Calculated properties

Formula, Space group, System, Theory, Remark, E_surf [J/m²]
VSn, P6/mmm, "(10-11) surface, 7.6 Å film", HISS, doubtful: it includes the strain energy of another functional's geometry, 2.0
Ni₃Si (trinickel silicide), "Pm-3m, cubic", "(311) surface plane, 6.3 Å thick", DFT (LDA), doubtful: it includes the strain energy of another functional's geometry, 2.8
Ca-Pt-Al compound CaPtAl₄, "Cmcm, orthorhombic", "(110) surface plane, 12.1 Å thick", DFT-HSE06, doubtful: it includes the strain energy of another functional's geometry, 1.3
ZrTaAg, P4/nmm, "(100) surface, 8.5 Å film", DFT-r2SCAN, -, 2.0
Y-Cu-Ga compound Y₂Cu₂Ga, "C2/c, monoclinic", "(100) surface plane, 9.1 Å thick", r²SCAN+rVV10, -, 1.4
tantalum titanium silicide (TaTi₂Si₃), "P2/m, monoclinic", "(100) surface plane, 8.4 Å thick", r²SCAN+SOC, -, 1.9
yttrium iron carbide (Y₂FeC₂), "C2/m, monoclinic", "(001) surface plane, 5.6 Å thick", DFT-PBEsol, -, 2.0
Y-Pt-Sn compound YPt₂Sn, "P6₃/mmc, hexagonal", "(10-10) surface plane, 7.8 Å thick", SevenNet-l3i5 (machine-learned potential), -, 1.3
NbSn2, I4/mmm, "(100) surface, 3.6 Å film", DFT-HSE06, doubtful: it includes the strain energy of another functional's geometry, 1.4
strontium magnesium zinc fluoride (SrMgZn₂F₈), "Cmmm, orthorhombic", "(010) surface plane, 3.5 Å thick", r²SCAN+D3(BJ)+SOC, -, 0.8
SrAl2H2, P-3m1, "(11-20) surface, 11.3 Å film", vdW-DF2, doubtful: it includes the strain energy of another functional's geometry, 1.0
(010)-oriented Al₂Si₂O₇ surface, "C2/m, monoclinic", 8.1 Å thick, DFT (LDA), -, 1.8
(100)-oriented Sc₅Sb₄S surface, "I4/mmm, tetragonal", 4.0 Å thick, HSEsol, doubtful: it includes the strain energy of another functional's geometry, 1.0
Cd4HgS4Te, Imm2, "(010) surface, 8.5 Å film", DFT-r2SCAN, -, 0.3
calcium nickel antimonide (CaNiSb₂), "P4/nmm, tetragonal", "(100) surface plane, 8.6 Å thick", SevenNet-0 (machine-learned potential), -, 0.4
Mg-La-Ir compound Mg₄LaIr₂, "P4₂/mnm, tetragonal", "(001) surface plane, 10.0 Å thick", DFT-HSE06, doubtful: it includes the strain energy of another functional's geometry, 1.2
(010)-oriented Cd₂Zn₃Se₂Te₃ surface, "Cm, monoclinic", 8.6 Å thick, PET-OMat-S (machine-learned potential), -, 0.2
zirconium iridium boride (Zr₂Ir₆B), "Fm-3m, cubic", "(111) surface plane, 4.6 Å thick", HSEsol, doubtful: it includes the strain energy of another functional's geometry, 2.8
Mg-Ti-Ni compound Mg₃TiNi₄, "P4/mmm, tetragonal", "(110) surface plane, 4.2 Å thick", PET-OMat-S (machine-learned potential), -, 1.2
Ta-Pd compound TaPd₃, "Pmmn, orthorhombic", "(100) surface plane, 4.5 Å thick", PET-OMAD-S (machine-learned potential), -, 1.9
Zr3N4, R-3m, "(11-20) surface, 6.8 Å film", PET-OMat-S (machine-learned potential), -, 1.7
Pd-Au-In compound PdAuIn₂, "P4/mmm, tetragonal", "(110) surface plane, 7.0 Å thick", DFT-HSE06, doubtful: it includes the strain energy of another functional's geometry, 0.6
In2SnBr2I2, C2/m, "(010) surface, 10.8 Å film", DFT-HSE06, -, 0.1
(110)-oriented ordered Ba₀.₅Sr₀.₅Al surface, "Cmcm, orthorhombic", 13.1 Å thick, r²SCAN+rVV10, doubtful: it includes the strain energy of another functional's geometry, 0.7
Y-Ni-Cu-Zn compound YNiCuZn, "R3m, rhombohedral", "(11-20) surface plane, 6.2 Å thick", DFT-PBEsol, -, 1.5
zirconium niobium carbide (Zr₂Nb₂C₃), "R-3m, rhombohedral", "(11-20) surface plane, 6.4 Å thick", DFT-PBEsol, -, 3.0
Ba-Cu-Zn compound Ba₂CuZn, "Amm2, orthorhombic", "(010) surface plane, 14.0 Å thick", DFT-PBEsol, -, 0.5
Cu6Al, R-3m, "(11-20) surface, 3.9 Å film", r²SCAN+D3(BJ)-ATM, doubtful: it includes the strain energy of another functional's geometry, 1.9
(11-20)-oriented Y₄SnC₂Bi surface, "P-6m2, hexagonal", 5.4 Å thick, DFT-PBEsol, -, 1.4
TaRh3, R-3m, "(0001) surface, 17.7 Å film", DFT-r2SCAN, -, 2.5
lanthanum ruthenium cobalt boride (LaRuCoB₂), "I-4m2, tetragonal", "(100) surface plane, 7.5 Å thick", r²SCAN+rVV10, -, 2.4
cesium nickel chloride (Cs₂NiCl₅), "I4mm, tetragonal", "(100) surface plane, 18.0 Å thick", DFT-HSE06, -, 0.1